When interstitial K near the interface of HfO2/SiO2 on Si(001) (model 2) (3.2 Å into the amorphous SiO2 from interface 4, the lower (001) face of Si against SiO2, bonded to 5 O at charge +1) is calculated with HSE06 (remark: one site in one model; shallow levels aren't counted), the single stable charge state over the full range of EF in the Si gap is 1 e.
We ran r2SCAN on a regular Si-Si bond with added H and OH near the interface of SiO2 on Si(001) (in the amorphous SiO2, 0.2 Å away from interface 2) (remark: one site in one model; shallow levels aren't counted; a lower structure may be missing; its depth differs with its charge) and found that its single stable charge state over the full range of EF in the Si gap is 0.00 e.
We ran HISS on a Si dangling bond (backed by three Si, a centre of the Pb family) with added F near the interface of Si2N2O on Si(001) (0.9 Å into the Si from interface 1) (remark: one site in one model; shallow levels aren't counted; a lower structure may be missing) and found that its single stable charge state over the full range of EF in the Si gap is 0.00 e.
We ran r2SCAN on (Si2O)≡Si• + F near the interface of Hf0.5Zr0.5O2/SiO2 on Si(001) (depth 0.5 Å in the Si, lower (001) face against SiO2, interface 4) (remark: one site in one model; shallow levels aren't counted; a lower structure may be missing) and found that its single stable charge state over the full range of EF in the Si gap is 0.00 e.
When a regular Si-Si bond with added H and F near the interface of Si4O5N2 on Si(001) (at a depth of 1.0 Å in the Si from interface 1) is calculated with TASK (remark: one site in one model; shallow levels aren't counted), the single stable charge state over the full range of EF in the Si gap is 0.00 e.
We ran TASK on Si on Hf's site near the interface of HfO2 on Si(001) (interface 1: HfO2/top Si(001) face, depth into amorphous HfO2: 3.6 Å, site coordination: 8 O) (remark: one site in one model; shallow levels aren't counted; includes a wider rearrangement of the stack) and found that its single stable charge state over the full range of EF in the Si gap is 0.00 e.
When interstitial O near the interface of ZrO2/SiO2 on Si(001) (2.4 Å into the amorphous SiO2 from interface 3, the second interface of SiO2 with ZrO2, bonded to 2 Si at charge 0, bonded to 2 Si at charge -2) is calculated with TASK (remark: one site in one model; shallow levels aren't counted), the single stable charge state over the full range of EF in the Si gap is -2 e.
We ran r2SCAN on V_Si near the Al2O3/Si(001) interface (0.2 Å into the Si from interface 1, the upper (001) face of Si against Al2O3, at a site bonded to 2 O + 2 Si) (remark: one site in one model; shallow levels aren't counted; includes a wider rearrangement of the stack; its rebonding leaves an atom further out short of a bond) and found that its single stable charge state over the full range of EF in the Si gap is 0.00 e.
We ran r2SCAN on a complex of added F and an N dangling bond (two Si nearest neighbors) in the vicinity of the Si3N4/Si(001) interface (in the amorphous Si3N4, 4.1 Å away from interface 2) (remark: one site in one model; shallow levels aren't counted; a lower structure may be missing) and found that its single stable charge state over the full range of EF in the Si gap is 0.00 e.